Calculations on an added Tl atom in a-SiCN:H (H content 39 at.%) (defect charge +1, ensemble average over cells) with PBEsol on r2SCAN geometries (remark: not checked against measurements; the glass is a bond-switching model) yield an Em for migration 10 Å away from the lowest-energy site of 1.01 eV.
With transition-state theory on r2SCAN+rVV10, we obtain for RuO4 adsorbed on a full inhibitor layer of acetylacetone (enol) (bound by Hacac → C5H7O2* + ½ H2; 2.5 per nm²), less one molecule per cell, on clean ruthenium (0001) surface (1.57 nm² surface unit cell) (remark: not checked against measurements; with estimated vibrations) an Arrhenius Ea for molecular desorption at 250 °C of 4.52 eV, a log10 of the desorption prefactor of the molecularly adsorbed species in s⁻¹ at 250 °C of 17.7, a log10(k_des/s⁻¹) for molecular desorption at 150 °C of -36.1, a log10(k_des/s⁻¹) for molecular desorption at 250 °C of -25.8 and a log10(k_des/s⁻¹) for molecular desorption at 350 °C of -18.8.
With HSE06 on r2SCAN geometries, we obtain for a Ga atom (bonded to 5 O; 2.90 Å from the defect) at an O vacancy holding one H (charge -1; as H on metal; the missing O was bonded to 3 Ga; nearest metals Ga at 1.3 Å, Ga at 1.8 Å, Ga at 2.5 Å, Ga at 3.0 Å and Ga at 3.1 Å) in Ga2O3 in the amorphous phase (remark: such values missed their lab check; a learned potential made the glass; metals trap two of the electrons, and in HSE06 such forms are almost never as stable as charge +1) a ⁷¹Ga C_Q of 17.2 MHz.
With r2SCAN on r2SCAN+rVV10 geometries, we obtain for a Cl atom (bonded to Si of the surface) of reacted HfCl4 (split into Cl3Hf (on Si) and Cl (on Si)) on bare Si(111), with adatoms and rest atoms (2×2) (coverage 0.65 × 10¹⁴ cm⁻²) (remark: the real surface's full reconstruction is left out; other products may be lower) a Bader charge on Cl in the ground state of -0.76 e, an atoms-in-molecules (AIM) charge on Cl with the core vacancy present and its charge counted of -0.04 e and a core-hole-induced increase in the adsorbate's Bader electron count (overestimates CT) of 0.23.
Calculations on the reaction Nb-O + H2O → Nb-OH + H-O of one molecule with one Nb-O bond in Nb2O5 glass (for one representative 2.05 Å Nb–O bond, attacked Nb coordinated by 7 O, leaving O by 2 Nb, Nb–O–Nb angle 110°) with r2SCAN+rVV10 (remark: barely checked against measurements; a learned potential made the glass; other bonds change too; probably about 0.2 eV too low, to judge by coupled cluster on molecules; the search is unsure in glasses with a metal; the attacked bond doesn't fully break) yield a transition-state energy relative to the gas-phase molecule and pristine glass of 0.61 eV.
Calculations on an In atom (with a share of the trapped electrons; neighbours O at 2.16, 2.16 and 2.28 Å; nearest metal Zn at 2.73 Å; 3.01 Å from the defect) at interstitial H (charge -1; as a hydroxyl; nearest metals In at 2.6 Å, Zn at 2.7 Å, In at 2.8 Å, Zn at 2.8 Å and Zn at 2.9 Å) in amorphous In-Zn-O with In:Zn = 1:2 with r2SCAN meta-GGA (remark: a learned potential made the glass; metals trap two of the electrons, and in HSE06 such forms are almost never as stable as charge +1; includes a lasting rearrangement of the glass) yield a defect-induced increase in the s-electron population of the atom's sphere of 0.14.
With RPBE, we obtain for a 4-atom W cluster on TiN(111), with a full layer of O in the places of the next N, and H on one O in three (lowest form found, unreacted with the surface) (remark: the same calculation in r2SCAN+rVV10 missed its lab check; a much lower form may have been missed; rests on an intact structure that is metastable against reacting with the surface; an idealized termination) an energy per atom relative to the bulk metal of 3.51 eV, an E_bind per atom, free-atom reference (positive = stable) of 4.15 eV and an energy to split into supported clusters of 2 and 2 atoms of 4.99 eV.
With RPBE//rev-vdW-DF2, we obtain for the elementary step SiH2CH3* + * → CH3* + SiH2* on tetragonal MoSi2(112) with Si termination (remark: not checked against measurements) a ΔE of reaction with adsorbates at infinite separation of -0.19 eV.
With ωB97M-V//ωB97X-D3(BJ), we obtain for the gas-phase dissociative ionization e⁻ + GeEt → Ge + C2H5⁺ + 2 e⁻ (remark: not checked against measurements; an atom's spin-orbit lowering may be too small) a thermodynamic threshold energy at 0 K of 10.42 eV.
With r2SCAN meta-GGA, we obtain for Al on In's site next to interstitial H in bixbyite In2O3 [Ia-3] (charge +1, on the In site with 6 O at 2.18 Å) a QTAIM charge of a single O atom 3.7 Å away from the defect centre of -1.28 e, a QTAIM charge of a single O atom 3.8 Å away from the defect centre of -1.27 e, a QTAIM charge of a single O atom 3.9 Å away from the defect centre of -1.28 e, a QTAIM charge of a single In atom 4.0 Å away from the defect centre of 1.94 e and a QTAIM charge of a single O atom 4.3 Å away from the defect centre of -1.28 e.
With HSE06 hybrid DFT, we obtain for Cl in an interstitial position (Cl_{i}) in C [Fd-3m] (lowest-energy state along the hop path) (remark: the same calculation in r2SCAN missed its lab check) a relaxation volume in charge state +1 with the Fermi level at the valence band maximum of 17.7 Å³ and a V_rel (q = +1, EF = CBM) of 18.6 Å³.
With r2SCAN meta-GGA, we obtain for migration of the S interstitial in Al2 Cu1 [I4/mcm] (S at the maximum of the energy profile for [001] diffusion, with 5 Al and 4 Cu as neighbors) a nearest S–Al separation of 2.28 Å, a nearest S–Cu separation of 2.81 Å, a d(S–nearest ideal Al site) of 1.68 Å and a jump length of S of 2.40 Å.
With r2SCAN+rVV10, we obtain for the reaction La-O + H2O → La-OH + H-O of one molecule with one La-O bond in LaAlO3 glass (at one 2.5 Å bond picked as typical, with the attacked La bonded to 8 O, and the leaving O to 1 Al and 3 La at angles of 92°, 98° and 104° to the bond, at the transition state) (remark: a learned potential made the glass; other bonds change too; the attacked bond doesn't fully break; a higher saddle may lie on the way) a net atomic charge on the attacked La (Bader) of 2.12 e, an AIM charge on the departing oxygen atom of -1.49 e, a Bader charge of the oxygen from the molecule of -1.34 e and a Bader charge q(H) of the transferred atom of 0.60 e.
With scalar-relativistic ωB97M-V, we obtain for the lutetium–osmium neutral-atom pair in isolation (state: lowest found, energy reference: free atoms) (remark: not checked against measurements) an interaction energy ΔE_int at 0.45 Å of 7152.8 eV, an interaction energy ΔE_int at 0.5 Å of 5027.1 eV, an interaction energy ΔE_int at 0.6 Å of 2548.0 eV, an interaction energy ΔE_int at 0.7 Å of 1366.9 eV, an interaction energy ΔE_int at 0.8 Å of 768.6 eV and an interaction energy ΔE_int at 0.9 Å of 442.9 eV.
With r2SCAN+rVV10, we obtain for the etch step *AlF3 + HCl(g) → *AlF3-Cl + H (on 1 O) (HCl splitting its H-Cl bond) on fluorinated α-Al2O3(1-102), with 8.2 terminal F and 8.2 bridging F per nm² (1.22 nm² supercell) (remark: the saddle covers only a later part of the step; the surface is metastable, as it has a lower form; charges from the smooth valence density) a Σq_Bader (gas-derived atoms, TS) of -0.04 e.
With r2SCAN+rVV10, we obtain for free-standing pristine h-BN monolayer with one Bi adatom (at the saddle point for penetration through the sheet) a ΔE_def(sheet) of 12.81 eV.